DFT-HSE06 predicts that Al on Mo's site in free-standing monolayer 2H-MoTe2 (remark: such sites, shapes and spins missed their lab check) has a d(Al–Te) to the nearest neighbour at q = +1 of 2.67 Å, a net atomic charge of Al from Bader analysis, charge state +1 of 1.94 e, a d(Al–Te) to the nearest neighbour at q = 0 of 2.76 Å, a net atomic charge of Al from Bader analysis, charge state 0 of 1.98 e, a d(Al–Te) to the nearest neighbour at q = -1 of 2.75 Å and a net atomic charge of Al from Bader analysis, charge state -1 of 1.99 e. r2SCAN+rVV10 predicts that interstitial Al in rhombohedral Bi2Te3 (R-3m) has an Al–Te nearest-neighbour bond length for charge +3 of 2.58 Å and an Al–Te nearest-neighbour bond length for charge +1 of 2.66 Å.